DFT results

[hybrid DFT (HSE06)] Rb2PdSe2 (Immm): computed minimum direct band gap = 2.456 eV
[DFT-PBEsol] Rb2Ag2ZrS2Se2 (C2), La_Zr center, 1 in every 4 substituted: energy of substitution = 1.61 eV
[BLYP] SrIrRh2Ga4 (R-3m) (remark: doubtful: it includes the strain energy of another functional's geometry): ΔEf = -0.45 eV per atom
[MACE-MPA-0 (machine-learned potential)] mullite-type Bi2Al4O9, Ge_Bi center, 1 in every 4 substituted: energy of substitution = 0.40 eV
[DFT-PBEsol] MgCd5S2Te4 (P3m1), P_Te center (site 3 of 4), 1 in every 12 substituted: energy of substitution = 1.26 eV
[r²SCAN+D3(BJ)+SOC] HfTaN (P4/nmm): density of states within about 0.2 eV of the Fermi energy = 0.444 states/eV per atom
[DFT (r2SCAN)] pyrochlore Sc2Mn2O7, Cd_Sc center, 1 in every 8 substituted: unit cell dimension a = 9.607 Å, average distance from the dopant site to its 8 nearest neighbors = 2.370 Å, relative change in volume per atom = 0.961 %
[DFT-PBEsol] ZrNiGe (P63mc), (11-20) surface, 4.1 Å film: electron work function = 4.47 eV
[HSE06+D3(BJ)] Pt5SSe9 (P3m1), neutral Se vacancy (site 1 of 9), 45-atom cell: density of states within about 0.4 eV of the Fermi energy = 0.159 states/eV per atom
[DFT (LDA)] Rh2MoO6 (P42/mnm), (001) surface, 4.5 Å film: electron work function = 5.02 eV
[DFT-PBEsol] Mn2Fe4Co (R3m), (11-20) surface plane, 6.1 Å thick film (remark: doubtful): total magnetic moment per atom = 1.47 Bohr magnetons per atom
[AM05] RbKZnGe (Amm2), neutral Va_Zn center, calculated in a cell of 32 atoms (remark: doubtful): cell spin magnetic moment = 0.000 μ_B
[SOGGA11] Zr3MoAl2N2 (P3m1), Hf_Zr center (site 1 of 3), 1 in every 12 substituted: density of states within about 0.4 eV of the Fermi energy = 0.457 states/eV per atom
[DFT (r2SCAN)] Nb5Se4 (I4/m), Gd_Nb center (12-fold site), 1 in every 15 substituted: energy of substitution = 0.85 eV
[DFT-PBEsol] SrCeI4 (C2/c), (100) surface plane, 8.3 Å thick film: γ_surf = 0.28 J/m^2
[DFT (r2SCAN)] ScInW2O8 (P-3m1): ΔEf = -2.45 eV per atom